Calculated properties

We ran DFT-HSE06 on HfZr7O12S4 (space group P21) and found that its calculated band gap is 2.09 eV.
We ran DD-RSH-CAM with spin-orbit coupling on orthorhombic Ba2SiO4 (space group Pnma) and found that its calculated band gap is 8.17 eV.
When LiHg2GaSe4 (space group I-42m) is calculated with HSE06+D3, the calculated band gap is 1.47 eV.
We ran HSE06+D3 on Na2CuAgH4 (space group Pmn21) and found that its calculated band gap is 1.48 eV.
When Zn₂Ge₂AsP₃ (space group No. 5) is calculated with DFT-HSE06, the calculated band gap is 1.84 eV.
When Cs₇Li₄TlTa₄O₁₆ (space group No. 1) is calculated with r2SCANh, the calculated band gap is 5.03 eV.
When As₂TeO₈ (space group No. 14) is calculated with DFT-HSE06, the calculated band gap is 3.35 eV.
We ran DFT-r2SCAN on Zn₇O₆S (space group No. 173) and found that its calculated band gap is 1.48 eV.
When K₂NaInP₂ (space group No. 72) is calculated with DFT-HSE06, the calculated band gap is 1.91 eV.
We ran DFT-r2SCAN on BeH₂ (space group No. 72) and found that its calculated band gap is 5.11 eV.
When Ru2CuAl3 (space group Cmmm) is calculated with DFT-r2SCAN, the calculated band gap is 0.00 eV.
When ScSbO₄ (space group No. 14) is calculated with DD-r2SCANH with spin-orbit coupling, the calculated band gap is 5.17 eV.